Computed values

Y6AlTe2 (P-62m, hexagonal) was studied in r2SCAN+rVV10, where its formation enthalpy equals -0.81 eV per atom.
Within r2SCAN, HfZr2NbZn8 (R3m, rhombohedral) is found to have an absolute local spin moment on Zr including SOC of 0.71 μB and an absolute local spin moment on Nb including SOC of 0.35 μB.
Within r2SCAN, SnIrO4 (Cmmm, orthorhombic) is found to have a total magnetic moment per atom of 0.00 μB/atom.
Pd5TlAs (P4/mmm, tetragonal) was studied in HSE06, where its calculated band gap with SOC equals 0.00 eV.